Calculations on trigonal V2Mn3Ge (P-3m1) (double counting: fixed, bands: r2scan, kelvin: 600) with r²SCAN+DMFT at 600 K with a fixed double counting, paramagnetic yield a paramagnet's gap by DMFT of 0.0 eV and a paramagnet's largest lasting local moment along one axis by DMFT of 0.70 μB.

Calculations on tetragonal ZnVN2 (I-42d) (double counting: fixed, bands: pbesol, kelvin: 600) with PBEsol+DMFT at 600 K with a fixed double counting, paramagnetic yield a paramagnet's gap by DMFT of 0.0 eV, a mass enhancement by DMFT of 1.64, an electronic heat capacity coefficient γ by DMFT, per formula unit of 19.3 mJ/(mol K²), a paramagnet's largest lasting local moment along one axis by DMFT of 0.59 μB and a largest instantaneous local moment along one axis by DMFT of 1.71 μB.

With r²SCAN+DMFT at 600 K with a fixed double counting, paramagnetic, we obtain for Ba2Fe3RuGe4 (C2) (double counting: fixed, bands: r2scan, kelvin: 600) a paramagnet's gap by DMFT of 0.0 eV, a paramagnet's largest lasting local moment along one axis by DMFT of 1.43 μB and a largest instantaneous local moment along one axis by DMFT of 2.16 μB.

Calculations on orthorhombic Nb2MnBe2Al (Cmcm) (double counting: fixed, bands: r2scan, kelvin: 600) with r²SCAN+DMFT at 600 K with a fixed double counting, paramagnetic yield a paramagnet's gap by DMFT of 0.0 eV, a mass enhancement by DMFT of 1.30, an electronic heat capacity coefficient γ by DMFT, per formula unit of 10.3 mJ/(mol K²), a paramagnet's largest lasting local moment along one axis by DMFT of 0.60 μB and a largest instantaneous local moment along one axis by DMFT of 2.05 μB.